Simulation summary

compound & space group & system & expt. & method & remark & result \\
\hline
FeTlOF$_{2}$ & P4/mmm, #123 & - & - & r2SCAN meta-GGA & - & atomic volume 14 Å3/atom \\
BaSrTi2O6 & Pmm2 & - & - & r2SCAN+rVV10 & - & magnetic moment per atom 0.0 Bohr magnetons per atom \\
CdTa$_{2}$Mg$_{6}$C & P$\bar{3}$m1, #164 & wavelength: 532, thickness: 10 & - & DFT (PBEsol) & - & chroma 4; flat-surface solar absorptance 21 %; T$_{vis}$ (10 nm film) 24 %; photon-energy span of the hyperbolic band 0.00 eV \\
Ga$_{2}$Mg$_{2}$Se$_{2}$S$_{3}$ & P$\bar{3}$m1, #164 & - & - & r2SCAN+rVV10 & - & atomic volume 21 Å3/atom \\
PdAgRb$_{2}$Cl$_{5}$ & P4/mmm, #123 & - & - & HSE06 hybrid DFT & - & theoretical bandgap energy 1.9 eV \\
SnSr$_{3}$S$_{4}$ & R3m, #160 & - & - & HSE06 hybrid DFT & - & theoretical bandgap energy 1.6 eV \\
FeNi$_{3}$Li$_{4}$O$_{8}$ & P$\bar{1}$, #2 & - & - & r2SCAN+U & - & density ρ 4.69 g/cm3; energy above the lowest-energy combination of other phases 21 meV atom⁻¹ \\
Mg$_{2}$CaAs$_{2}$ & P$\bar{3}$m1, #164 & - & - & GW (G₀W₀@r2SCAN) & - & theoretical bandgap energy 2.5 eV \\
Cs$_{3}$S$_{4}$I$_{9}$ & P2, #3 & gap: HSE06, wavelength: 589, thickness: 500 & - & r2SCAN+rVV10 with independent particles and HSE06's gap, at 589 nm & - & refractive index at 589 nm (for photon energies below the direct gap) 2.40; optical birefringence at λ = 589 nm (provided ħω is below the direct bandgap) 0.896 \\
cubic Laves phase Pt$_{2}$La & - & - & - & r2SCAN meta-GGA & - & Allen-Dynes logarithmic average frequency ω$_{ln}$ calculated with the r2SCAN functional 9.3 meV; r2SCAN-calculated λ × mean-squared phonon energy 26 meV² \\
Na5LiBi2 & P4/mmm & - & - & r2SCAN+rVV10 & - & atomic volume 26 Å3/atom \\
MgBaGe & P4/nmm, #129 & - & density 4.56 g/cm³ (anti-PbFCl type, from cell volume, X-ray) & r2SCAN+rVV10 & - & density ρ 4.58 g/cm3; E$_{coh}$ 3.36 eV/atom; D(E$_{F}$) 0.079 per eV per atom \\
Sc$_{2}$NS & R$\bar{3}$m, #166 & - & - & DFT (PBEsol) & - & ΔE$_{f}$ -2.0 eV/atom \\
VBiPbO$_{5}$ & C2/m, #12 & - & - & r2SCAN meta-GGA & - & ΔE$_{f}$ -1.9 eV/atom \\
ZnRb$_{2}$Te$_{2}$ & Pmmn, #59 & - & - & HSE06 hybrid DFT & - & theoretical bandgap energy 1.6 eV \\
LaB$_{6}$ & Pm$\bar{3}$m, #221 & - & density 4.76 g/cm³ (cubic, 298 K) & r2SCAN meta-GGA & - & density ρ 4.73 g/cm3; energy above the lowest-energy combination of other phases -181 meV atom⁻¹; D(E$_{F}$) 0.12 per eV per atom \\
ZrNI & R-3m & temperature: 300 & - & Boltzmann equation in PET-MAD, on a structure that the potential relaxed and DFT didn't & - & mean lattice thermal conductivity κ$_{L}$ at room temperature (BTE, machine learning potential) 12.31 W/(m K); direction-averaged LTC in the isotopically pure limit at room temperature (MLP-based phonon BTE) 12.38 W/(m K); average phonon linewidth-to-frequency ratio at room temperature from the Boltzmann transport equation with a machine-learned interatomic potential 1.4 %; wave-like tunneling fraction of κ$_{L}$ at room temperature from the Boltzmann transport equation with a machine learning potential 1 %; relative contribution of four-phonon processes to the scattering of heat-carrying modes at room temperature, from the Boltzmann transport equation with a machine-learned potential 6 %; cutoff MFP giving half of the total lattice thermal conductivity at room temperature by the BTE with a machine-learned force field 86.7 nm \\
MgSb & P63/mmc & - & - & r2SCAN, for the best-conducting or the mean polarisation & above a zero of ε1 at 2.90 eV that is too damped to count & lowest plasmon energy (best-conducting or mean polarization) 14.44 eV \\
LaI$_{3}$ & P6$_{3}$/m, #176 & - & - & DD-r2SCANH with spin-orbit coupling & - & E$_{g}$^dir − E$_{g}$ (DD-r2SCANH) 0.00 eV \\
Zn2PCl & Pmc21 & - & - & r2SCAN+rVV10 & - & theoretical smallest direct band-gap energy E$_{g}$,dir 2.58 eV \\
LiAuO$_{2}$H$_{2}$ & Ibam, #72 & - & - & r2SCAN meta-GGA & - & ε$_{inf}$ 4.13 \\
AgTlS & Pnma, #62 & - & - & r2SCAN+rVV10 & - & atomic volume 22 Å3/atom \\
Sn$_{2}$Cs$_{2}$O$_{3}$ & I4/mmm, #139 & - & - & G₀W₀@r2SCAN (with r2SCAN's spin-orbit coupling added) & - & theoretical G0W0+SOC direct band gap 3.26 eV; theoretical G0W0+SOC direct–fundamental gap difference 0.00 eV \\
Bi$_{2}$SI & R$\bar{3}$m, #166 & - & - & r2SCAN+rVV10 & - & ΔE$_{f}$ -0.3 eV/atom \\
Mn2I3Br & P3m1 & - & - & r2SCAN+rVV10 & - & ΔE$_{f}$ -0.9 eV/atom \\
CdHgAsBr & Pmma, #51 & - & - & r2SCAN+D4 & - & density ρ 6.28 g/cm3; energy above the lowest-energy combination of other phases 11 meV atom⁻¹ \\
CaAgBr$_{3}$ & R3c, #161 & temperature: 300 & - & PET-OMAD, anharmonic (SCPH) (on a structure that the potential relaxed and DFT didn't) & - & lowest static phonon frequency in the supercell at room temperature (SCPH, machine-learned potential) 17 cm^-1; static-limit frequency of the lowest-lying mode that doubles the unit cell, from SCPH at room temperature with a machine-learned force field 24 cm^-1; static-limit frequency of the softest q = 0 optical phonon (if polar) at room temperature from SCPH with a machine-learned force field 37 cm^-1; degree of anharmonicity σ at room temperature from SCPH with a machine-learning potential 0.41; MLIP-based SCPH lattice vibrational free energy at room temperature -70.0 meV atom⁻¹; SCPH stabilisation temperature with a machine-learned force field 0.0 K \\
Y$_{2}$SbO$_{2}$ & I4/mmm, #139 & - & - & r2SCAN meta-GGA & - & magnetic moment per atom 0.0 Bohr magnetons per atom \\
Nb$_{2}$Hg$_{3}$O$_{2}$F$_{8}$ & P1, #1 & - & - & r2SCAN+rVV10 & - & density ρ 6.59 g/cm3; energy above the lowest-energy combination of other phases 15 meV atom⁻¹; E$_{coh}$ 4.45 eV/atom \\
Na$_{3}$HTe & Pm$\bar{3}$m, #221 & - & - & r2SCAN meta-GGA & - & atomic volume 21 Å3/atom \\
LuGeF$_{7}$ & P2$_{1}$, #4 & - & - & r2SCAN, of the electrons alone, at long wavelengths & - & refraction index 1.492; birefringence δ 0.010 \\
Ba2CoTeO6 & Fm-3m & - & - & a learned potential, quasi-harmonic to first order, on a structure that the potential relaxed and DFT didn't & - & average linear thermal expansion coefficient at room temperature (machine-learning potential) 10.3 ×10⁻⁶ K⁻¹; mean linear thermal expansion coefficient from 300 to 1000 K predicted by a machine-learning potential 11.5 ×10⁻⁶ K⁻¹; average Grüneisen parameter at room temperature from a machine-learning potential 1.69; thermal pressure coefficient αK_T at room temperature (MLIP) 4.22 MPa/K; MLIP-predicted coefficient of thermal expansion α$_{a}$ at room temperature 10.3 ×10⁻⁶ K⁻¹; linear thermal expansion coefficient along the b axis at room temperature from a machine-learned potential 10.3 ×10⁻⁶ K⁻¹ \\